{"formula": "Ge (germanium)", "case": "V_Ge-F_i complex, Cs-symmetric defect with net charge +1, using measured cell parameters", "xc": "DFT (r2SCAN)", "remark": "the cell may be too small; may depend on the cell's size and k-points", "d(F–Ge) at the defect [Å]": 1.828, "net spin magnetic moment [μ_B]": 0}